r2SCAN gives MgS₂ in Pa3̄, no. 205 a volume of 19 Å³ per atom.
r2SCAN+rVV10 gives InGaTe₂I₂ in P3m1, no. 156 a volume of 37 Å³ per atom.
r2SCAN+rVV10 gives RbAgPa2Se6 in P-31m a volume of 34 Å³ per atom.
r2SCAN gives HfFeGe in P6̄2m, no. 189 a volume of 16 Å³ per atom.